Within HSE, a neutral C vacancy (Vac(C)) (site 2 of 4) in Ta6NbVC4 [P3m1] (48-atom cell) (remark: doubtful: the moment doesn't fit the electron count, so bands are partly filled on this k-mesh) is found to have a calculated highest occupied to lowest unoccupied eigenvalue gap of 0.000 eV, a M_tot per cell of 3.5 μB and a largest single-site spin moment (m_max) of 1.040 μB.